Calculated properties

| Compound | Space group | Case | Method | Remark | Magnetic moment [μB/atom] |
|---|---|---|---|---|---|
| FeV2TeO5 | Cm | - | r2SCAN+rVV10 | - | 0.66 |
| Re3Pt12Co | P4/mmm | - | r2SCAN+rVV10 | - | 0.49 |
| Ir2FeIn | P4/mmm, tetragonal | P4/mmm site ordering, fraction of unlike pairs = 67% | r2SCAN-L | - | 1.05 |
| WCo | Pm-3m, cubic | in the unit cell of CoFe | PBEsol+SOC | - | 0.00 |
| TaTi5C4 | P3m1 | - | MS-PBEl | - | 0.09 |
| Co3Bi | I4/mmm | - | LDA+SOC | - | 0.71 |
| Re2Co3Zn | P-3m1 | - | BLYP | - | 0.71 |
| Ni4Co | I4/m, tetragonal | sheared by +3% between the [110] and [001] axes | DFT (PBEsol) | - | 0.83 |
| Cu2AgScF8 | I-4, tetragonal | under biaxial strain of +1.2% in the (001) plane | r2SCAN+D3(BJ)-ATM | - | 0.17 |
| ZrMnIr | Imma | +1.5% biaxial strain in the (001) plane, other dimensions held | r2SCAN meta-GGA | - | 0.00 |
| ErAsO4 | I41/a, tetragonal | - | DFT (PBEsol) | - | 0.50 |
| Ir3Mn2Ge | P-3m1, trigonal | at p = 6 GPa | DFT-LDA | - | 1.45 |
| SrCoNiP2 | F222 | I-4m2 order | r2SCAN meta-GGA | - | 0.31 |
| Co4FeW3 | I4/mmm, tetragonal | in the unit cell of Cr3FeCo4 | r2SCAN meta-GGA | doubtful: this method may have relaxed the cell to another structure than the given one | 0.00 |
| Cu2Ag3Co2 | C2/m, monoclinic | - | DFT-LDA | - | 0.45 |
| Fe4Co4PtNi | Amm2 | - | r2SCAN meta-GGA | - | 1.94 |